Calculations on a bilayer of α-In2Se3-type Al2Se3 (fourfold side down) sliding from AbBcA BcCaB to AbBcA CaAbC stacking (stacking notation starts at the bottom, capitals mark anions) with optB86b-vdW (remark: not checked against measurements; rough, as the gap is nearly or fully closed; sensitive to the choice of valence shells; a change to the β form may be easier than sliding) yield a sliding barrier (out of AbBcA BcCaB stacking) of 18.04 meV per unit cell, a sliding barrier per area (out of AbBcA BcCaB stacking) of 1.472 meV/Å² and a sliding barrier (out of AbBcA CaAbC stacking) of 11.76 meV per unit cell. Calculations on a bilayer of GaSe-type GaInSe2 (Se-Ga-In-Se from the bottom) sliding from AbbA BccB to AbbA CaaC stacking (stacking notation starts at the bottom, capitals mark anions) with r²SCAN+rVV10 (remark: not checked against measurements) yield a sliding barrier (out of AbbA CaaC stacking) of 14.16 meV per unit cell. With rev-vdW-DF2, we obtain for bilayer SnS2 in antiparallel alignment as it slides from the AbC AcB to the AbC BaC configuration (P = 4 GPa along the layer normal, ABC notation starting at the bottom, uppercase for anion sites) (remark: not checked against measurements; this method probably binds layers somewhat too strongly) an activation energy for interlayer sliding of 58.20 meV per unit cell and an energy barrier per unit area for interlayer sliding of 4.973 meV/Å^2.